First-principles data

| formula | space group | case | method | remark | result |
|---|---|---|---|---|---|
| sinoite (Si₂N₂O) | - | Al_Si–F_O complex, charge -1, spin 1/2, about C1 symmetry, nucleus: N with 3 Si at 1.71 to 1.78 Å, 1.78 Å from the atom with the most spin | HSE06 | this charge is never the stable one | smallest-magnitude principal value of the ¹⁴N hyperfine tensor 46.9 MHz; ¹⁴N HFC principal value A_ii (second largest in magnitude) 47.4 MHz; largest-magnitude principal value of the ¹⁴N hyperfine tensor 60.9 MHz; core spin-polarisation contribution to the ¹⁴N Fermi contact term -3.54 MHz |
| fluorinated monoclinic HfO2(001), with 7.6 bridging F per nm² | - | surface Hf atom (bonded to 4 O and 2 F, and to O of the adsorbate; 1.0 Å below the adsorbate-free surface's top heavy atom) beside intact adsorbed H2O2, coverage 0.95 per nm² | HSE06 ΔSCF on r2SCAN+rVV10 geometries | its lab check passed, but had no case like this; one of several forms of this termination; the surface is metastable, as it has a lower form; less sure for a transition metal in a compound | XPS chemical shift of Hf 4f7/2 from the substrate component 0.23 eV |
| α-cristobalite SiO₂(101) surface with a single-silanol density of 4.9 nm⁻² | - | reaction O-V(NMe2)3* + H2O → O-V(NMe2)2(OH)* + HNMe2 (co-reactant's ligand exchange; following O-H* + V(NMe2)4 → O-V(NMe2)3* + HNMe2; the grafted V is bonded to one O of the surface), 1.63 nm² cell | rev-vdW-DF2//r2SCAN+rVV10 | r2SCAN+rVV10 missed its lab check on barriers; the reference surface isn't in its lowest form; the reference surface relaxed to a lower form | E_a from the adsorbed state 0.33 eV; transition-state energy relative to the separated reactants -0.19 eV; activation energy of the reverse reaction starting from the adsorbed products 0.56 eV; overall activation energy, largest rise from any state to a later one, with desorption included 0.63 eV |
| rutile TiO2 | P42/mnm | Re on Ti's site, charge 0, spin 3/2, about D2h symmetry, nucleus: Ti with 6 O at 1.92 to 2.00 Å, 2.99 Å from the atom with the most spin, mean of 2 alike | PBEsol on HSE06 geometries | - | spin-up minus spin-down electron count in the atom's Voronoi cell 0.046 electrons |
| In-Zn-O in the amorphous phase (In:Zn at. ratio 1:3) | - | Zn atom (bonded to 4 O; 3.68 Å from the defect) at an O vacancy (charge +2; the missing O was bonded to 2 In and 2 Zn; nearest metals In at 2.4 Å, In at 2.5 Å, Zn at 2.5 Å, Zn at 2.9 Å and Zn at 2.9 Å) | LAK on r2SCAN geometries | such values missed their lab check; a learned potential made the glass; the sign means little, as η is near 1 | ⁶⁷Zn quadrupole coupling constant (C_Q) 10.9 MHz |
| the Σ3 (22-1)/(001)[1-10] asymmetric tilt grain boundary in fcc Cu | - | pulled along its normal at 0 K with the lateral lattice held, 42-site bicrystal 2.5 Å across at its narrowest with boundaries 13 Å apart, 450 eV cutoff, strain counted from the clean bicrystal's length, tension positive | r2SCAN | - | normal stress at 18% elongation 21.0 GPa; normal stress at 18.75% elongation 21.4 GPa |
| zinc blende ZnTe | - | point defect Mnᵢ, with the pure elements as reservoirs | HSE06 | a lower state may be missing; the guest may have taken a host atom's site; a hybrid suits this metal reservoir poorly; not checked against measurements | defect formation enthalpy with the Fermi energy at midgap 1.25 eV; favored charge state for the Fermi level at the gap center 1 e; formation energy in the +1 charge state with the Fermi level at the valence band maximum 0.09 eV; formation energy in the 0 charge state with the Fermi level at the valence band maximum 1.53 eV |
| reaction NiCp(NO)(g) + 2 SiH4(g) → NiSi2(s) + 1/2 CpH(g) + 5/4 C2H4(g) + NH3(g) + H2O(g) | - | - | optB88-vdW//rev-vdW-DF2 | this method missed its lab check, putting depositions too far uphill | ΔE_rxn (electronic) -4.36 eV; Gibbs reaction energy at 200 °C, all gases at 1 bar each -4.37 eV; Gibbs reaction energy at 300 °C, all gases at 1 bar each -4.48 eV; Gibbs reaction energy at 400 °C, all gases at 1 bar each -4.60 eV |